Computed values

formula, system, method, remark, out-of-plane IR intensity per cell [km/mol]
a-SiO₂ terminated by OH at an areal density of 4.1 nm⁻², "band of the rock of CH2 bonded to two C (mixed with the skeletal bend at CH2 bonded to two C; the lower in wavenumber of 2 such; one mode per cell) at the reacting site after the step O-H* + SiMe3(NC4H8) → O-SiMe2(NC4H8)* + CH4, supercell cross-section 1.5 nm²", rev-vdW-DF2, "not checked against measurements; one small patch, and a learned potential made the glass; the product may have lower forms", 0.1